Computed values

WC gives RhCo in P3m1 (P3m1 order with 38% unlike pairs) (remark: doubtful: it includes the strain energy of another functional's geometry) a ΔE vs. P63/mmc order of -4.835 meV per atom.
SevenNet-l3i5 (machine-learned potential) predicts that LiNbO2 in P-3m1 has a ΔE vs. P63/mmc order of 453.2 meV per atom.
MEAM (force field) predicts that CoCu in P3m1 has a ΔE vs. P63/mmc order of -56.28 meV per atom.
LDA predicts that LiNbS2 in P3m1 (remark: doubtful: it includes the strain energy of another functional's geometry) has a ΔE vs. P63/mmc order of 225.9 meV per atom.